First-principles data

- Ti5Ge (Cmmm): MACE-MPA-0 (machine-learned potential) (remark: doubtful: it relaxed to a cell whose proportions differ from the given one's by over 8%) ΔE<sub>f</sub> -0.26 eV atom⁻¹
- TiTa<sub>4</sub>C<sub>5</sub> (No. 166): r2SCAN+rVV10 DOS near E<sub>F</sub> (about ±0.2 eV) 0.275 states/eV per atom
- ZnAg<sub>2</sub>Au<sub>3</sub> (No. 65), uniaxial strain ε = -1.5% along [100]: PET-MAD-S 1.6 (machine-learned potential) volume per atom 17.0 Å³ per atom
- ZnRuTi<sub>4</sub> (No. 123): PBEsol volume per atom 15.2 Å³ per atom
- Mn4Pt4Ni (I4/mmm): HSE06 (remark: not the ground state) calculated band gap E<sub>g</sub> 0.00 eV
- RuLu (No. 221), lattice fixed to that of ScRu: PBEsol single-crystal elastic constant C44 81.03 GPa, Hill-averaged Poisson ratio 0.330, longitudinal acoustic velocity (polycrystalline average) 4.837 km s⁻¹, aggregate shear-wave velocity V<sub>S</sub> 2.439 km s⁻¹, elastic Debye temperature θ<sub>D</sub> 323.7 K
- Na<sub>3</sub>LaS<sub>3</sub> (No. 148): PET-OMAD-S (machine-learned potential) ΔE<sub>f</sub> -1.42 eV atom⁻¹
- CrO (P42/mmc), -2.4% biaxial strain in the (001) plane, other dimensions held: WC maximum local spin moment 2.863 Bohr magnetons
- SnCoAg<sub>2</sub>S<sub>4</sub> (No. 82), ε<sub>biax</sub> = +1% in the (001) plane, all other strains zero: r2SCAN+rVV10 maximum local spin moment 2.371 Bohr magnetons
- As<sub>8</sub>O<sub>8</sub>Te<sub>3</sub>S (No. 123): PBEsol ρ<sub>calc</sub> 6.352 g cm⁻³, average nearest-neighbor distance ⟨d<sub>NN</sub>⟩ 2.298 Å, unit-cell parameter a 5.106 Å, lattice parameter c 11.45 Å, average distance from the As site to its 4 nearest neighbors 2.117 Å
- Y2Cu2Ga (Cmmm): SevenNet-0 (machine-learned potential) ΔE<sub>f</sub> -0.42 eV atom⁻¹
- LaCsS<sub>2</sub> (No. 166), ε<sub>biax</sub> = +1.6% in the (11-20) plane, all other strains zero: r2SCAN E<sub>strain</sub> 4.553 meV/atom, mean in-plane normal stress in the tension-positive convention 1.396 GPa